Calculations on monoclinic TaTiO4 (No. 14) with r2SCAN yield a density of states within about 0.4 eV of the Fermi level of 0.222 states/eV per atom, a spin polarisation near the Fermi level of 79.72 % and a largest spin moment on one atom of 0.694 μB. With LDA, we obtain for Al2GaTe3 (C2/m) a density of states within about 0.4 eV of the Fermi level of 0.341 states/eV per atom. Calculations on CaNb2Ru3 (P4/mmm) with PBEsol yield a density of states within about 0.4 eV of the Fermi level of 0.642 states/eV per atom. With optB86b-vdW, we obtain for a neutral vacant hafnium site (Va_Hf) in rhombohedral Hf2Be17 (No. 166) (periodic cell with 38 atoms) a density of states within about 0.4 eV of the Fermi level of 0.181 states/eV per atom. Calculations on substitutional platinum (Pt_W) (12-fold site) in beta-W (sublattice concentration 1/32) with PBEsol yield a density of states within about 0.4 eV of the Fermi level of 0.503 states/eV per atom. With HSE06, we obtain for neutral antisite rhodium on the aluminum sublattice (Rh_Al) (next to 5 Al) in tetragonal Al6RhBa (No. 123) (periodic cell with 32 atoms) a density of states within about 0.4 eV of the Fermi level of 0.373 states/eV per atom. With SG4, we obtain for orthorhombic BiZr2La2Sb (No. 42) a density of states within about 0.4 eV of the Fermi level of 1.131 states/eV per atom. With LDA, we obtain for rhombohedral IrLi6KO6 (No. 166) a density of states within about 0.4 eV of the Fermi level of 0.335 states/eV per atom, a spin polarisation near the Fermi level of -56.93 % and a largest spin moment on one atom of 1.077 μB. With rev-vdW-DF2, we obtain for a vanadium-for-manganese substitution in trigonal Mn2PbO6 (No. 162) (sublattice concentration 1/6) (remark: not the ground state) a density of states within about 0.4 eV of the Fermi level of 0.299 states/eV per atom, a spin polarisation near the Fermi level of 40.50 %, a net spin moment of the cell of 14.03 μB and a largest spin moment on one atom of 2.516 μB. Calculations on a germanium-for-niobium substitution (Ge_Nb) in cubic IrNb3 (No. 223) (sublattice concentration 1/24) with PBEsol yield a density of states within about 0.4 eV of the Fermi level of 0.739 states/eV per atom. With OFR2, we obtain for a zirconium-for-hafnium substitution (Zr_Hf) (next to 10 Hf and 2 Si) in tetragonal Hf8Si (No. 139) (sublattice concentration 1/24) a density of states within about 0.4 eV of the Fermi level of 1.010 states/eV per atom. With r2SCAN, we obtain for trigonal GdH3 (No. 165) a density of states within about 0.4 eV of the Fermi level of 0.011 states/eV per atom and a largest spin moment on one atom of 6.771 μB. Calculations on trigonal CuV6P (No. 143) with r2SCAN yield a density of states within about 0.4 eV of the Fermi level of 1.055 states/eV per atom. With SCAN, we obtain for rhombohedral Ir3MoO8 (No. 148) a density of states within about 0.4 eV of the Fermi level of 0.348 states/eV per atom. Calculations on a nickel-for-niobium substitution (Ni_Nb) in C15 Cr2Nb (No. 227) (sublattice concentration 1/8) with SOGGA yield a density of states within about 0.4 eV of the Fermi level of 1.034 states/eV per atom. With PBEsol, we obtain for tetragonal Pt4Sc5Mg (No. 123) a density of states within about 0.4 eV of the Fermi level of 0.731 states/eV per atom. With AM05, we obtain for a neutral vacant germanium site (Va_Ge) (site 2 of 6) in triclinic SnSi6CGe6 (No. 1) (periodic cell with 28 atoms) a density of states within about 0.4 eV of the Fermi level of 0.195 states/eV per atom. Calculations on neutral antisite silicon on the chromium sublattice (Si_Cr) (site 2 of 2) in tetragonal MnCr5Si2 (No. 115) (periodic cell with 32 atoms) with optB86b-vdW yield a density of states within about 0.4 eV of the Fermi level of 0.797 states/eV per atom. With BEEF-vdW, we obtain for a palladium-for-aluminum substitution (Pd_Al) (site 3 of 3) in orthorhombic Al6Ru (No. 63) (sublattice concentration 1/24) a density of states within about 0.4 eV of the Fermi level of 0.283 states/eV per atom. With r2SCAN+D3(BJ), we obtain for an antimony-for-selenium substitution (Sb_Se) (site 3 of 5) in trigonal ordered HfSe1.25Te0.75 (No. 156) (sublattice concentration 1/15) (remark: doubtful: the average over energy may be far from the value at the Fermi level itself, and can even change the other way) a density of states within about 0.4 eV of the Fermi level of 0.193 states/eV per atom. Calculations on a neutral Ca vacancy in Ca2Pd3Si (R-3m) (24-atom cell) with HSE06 yield a density of states within about 0.4 eV of the Fermi level of 0.239 states/eV per atom. When UPS (P4/nmm) is measured, the ordered moment is 1.6 μB (ZrSiS type, for U). Calculations on tetragonal UPS (No. 129) with PBEsol+SOC (remark: doubtful) yield a density of states within about 0.4 eV of the Fermi level of 1.384 states/eV per atom, a largest spin moment on one atom of 1.202 μB and a largest orbital moment on one atom, in size of 1.535 μB. With r2SCAN, we obtain for neutral antisite rhodium on the iron sublattice (Rh_Fe) in tetragonal Ni2RhFe (No. 123) (periodic cell with 32 atoms) a density of states within about 0.4 eV of the Fermi level of 0.648 states/eV per atom, a spin polarisation near the Fermi level of -36.92 %, a net spin moment of the cell of 42.68 μB and a largest spin moment on one atom of 3.306 μB. With optB88-vdW, we obtain for neutral antisite aluminum on the germanium sublattice (Al_Ge) in hexagonal AlLaGe (No. 194) (periodic cell with 48 atoms) (remark: doubtful) a density of states within about 0.4 eV of the Fermi level of 0.269 states/eV per atom.